First-principles data

compound	space group	system	functional	remark	result
monoclinic ZrO₂	P2₁/c, monoclinic	substitutional niobium on the zirconium site complexed with a native oxygen interstitial (Nb_Zr–Oᵢ)	HSE06	Nb_Zr–O_i(+1) is lower with its parts further apart	binding energy (positive = bound) for (Nb_Zr–Oᵢ)• from Nb_Zr• + Oᵢ× -0.18 eV
HgNd₂O₄	C2/m, monoclinic	(100) slab, outermost layer O, subsurface O and NdHg	r2SCAN	4f levels left out	mean in-plane tensile surface stress 1.6 N/m
BeCdTe₂	I4̄2d, tetragonal	substitutional cobalt on the cadmium site (Co_Cd)	r²SCAN+rVV10 with HSE06 band edges	-	emission FWHM at room temperature for hole capture in charge state -1 0.24 eV
Heusler SnTiPd₂	Fm3̄m, cubic	(100) slab, outermost layer TiSn, subsurface 2 Pd	r2SCAN	-	work function Φ 3.88 eV
PtTeSe₄	C2/m, monoclinic	platinum vacancy (V_Pt)	r²SCAN+rVV10 with HSE06 band edges	further charges may be stable	(0/4-) level relative to the valence band maximum 0.33 eV; (0/4-) level's depth below the conduction band minimum 0.10 eV
SnPd₅As	P4/mmm, tetragonal	(100) slab, outermost layer half a layer of Pd₂Sn, subsurface Pd₃As	r2SCAN	-	change in distance of the outermost Pd atoms from the slab midplane on relaxation -0.17 Å; change in distance of the outermost Sn atoms from the slab midplane on relaxation -0.12 Å
Y₆C₂PSe₃	C2/m, monoclinic	(201̄) slab, outermost layer half a layer of Se, subsurface 2 Y	r2SCAN	-	mean in-plane tensile surface stress 0.4 N/m
InAu₂Dy₂	P4/mbm, tetragonal	(110) slab, outermost layer Au, subsurface Dy₂Au₂	r2SCAN	-	work function Φ 4.38 eV
BaPtO3	P63mc	(11-20) surface, ending in O over BaPtO	r2SCAN	-	surface energy σ 0.78 J/m²
fergusonite NbYO₄	C2/c, monoclinic	antisite niobium on the yttrium sublattice (Nb_Y)	HSE06	-	(2+/+) level relative to the valence band maximum 3.03 eV; (2+/+) level's depth below the conduction band minimum 2.21 eV; (+/0) level relative to the valence band maximum 4.09 eV; (+/0) level's depth below the conduction band minimum 1.15 eV; (0/-) level relative to the valence band maximum 4.49 eV; (0/-) level's depth below the conduction band minimum 0.75 eV
TiSrSiO₅	C2/c, monoclinic	strontium vacancy (V_Sr)	r²SCAN with HSE06 band edges	further charges may be stable	(2+/-) level relative to the valence band maximum 1.06 eV; (2+/-) level's depth below the conduction band minimum 3.46 eV; (-/2-) level relative to the valence band maximum 1.18 eV; (-/2-) level's depth below the conduction band minimum 3.35 eV
K2NiF4-type Ca₂GeO₄	-	calcium–germanium anti-site defect pair, charge: 0	r2SCAN	-	energy required to interchange two atoms on nearby lattice sites 4.55 eV
YPSe₃S	P1̄, triclinic	substitutional nitrogen on the sulfur site (N_S)	r²SCAN+rVV10 with HSE06 band edges	-	0–0 transition energy for electron capture starting from charge state 0 1.21 eV; E_rel (e⁻ capture at q = 0) 0.49 eV; average phonon energy for electron capture in charge state 0 35 meV; classical electron capture barrier ΔEb (initial charge 0) 0.26 eV; emission peak energy for radiative electron capture in charge state 0 0.72 eV; full width at half maximum of the emission band at room temperature for electron capture at charge 0 0.40 eV
Cu2ZnSiSe4	Pmn21	Cu vacancy, in the growth that favours it most	r²SCAN with HSE06 band edges	-	formation energy with the Fermi level at midgap -0.05 eV
In₂Ra₂O₅	Ima2, orthorhombic	indium vacancy (V_In), site multiplicity 4, Wyckoff letter b, coordinates 0.25, 0.56, 0.02	r²SCAN with HSE06 band edges	further charges may be stable	(-/3-) level relative to the valence band maximum 1.53 eV; (-/3-) level's depth below the conduction band minimum 0.36 eV
ScYO₃	Ibca, orthorhombic	native yttrium interstitial (Yᵢ)	r²SCAN with HSE06 band edges	-	number of unpaired electrons (q = -3) 0.00
CaC2-type YC₂	-	carbon–yttrium anti-site defect pair, charge: 0	r2SCAN	ends as another defect, in which an exchanged atom lies far from the site that it was given	energy required to interchange two atoms on nearby lattice sites 7.03 eV
Cs2PSe5	P-1	(001) surface, ending in Se over Cs, from the bulk band edges	HSE06	-	E_vac − E_VBM 4.71 eV
Mg₅Se₄S	Immm, orthorhombic	native sulfur interstitial (Sᵢ)	DD-RSH-CAM	-	(+/0) level relative to the valence band maximum 0.24 eV; (+/0) level's depth below the conduction band minimum 2.91 eV
Ag2BeSiS4	I-4	Al on Be's site	DD-RSH-CAM	-	(+/-) level relative to the valence band maximum 3.51 eV; (+/-) level's depth below the conduction band minimum 0.42 eV
CuYCaTeSe₂	Cmcm, orthorhombic	selenium vacancy (V_Se), growth conditions most conducive to defect formation	r²SCAN+rVV10 with HSE06 band edges	further charges may be stable	formation energy with the Fermi level at midgap 2.85 eV
AlN	-	substitutional boron on the aluminum site complexed with substitutional zirconium on the aluminum site (B_Al–Zr_Al)	HSE06	some electrons of B_Al–Zr_Al(-2) may be the host's own	binding energy (positive = bound) for (B_Al–Zr_Al)′′ from B_Al× + Zr_Al′ + e⁻ 0.74 eV
Sc2BiSe	R-3m	-	r2SCAN	-	Fermi-level DOS including spin-orbit effects 0.53 per eV per atom
FeB-type PtY	Pnma, orthorhombic	(210) slab, outermost layer Pt, subsurface Y	r2SCAN	-	change in distance of the outermost Pt atoms from the slab midplane on relaxation -0.18 Å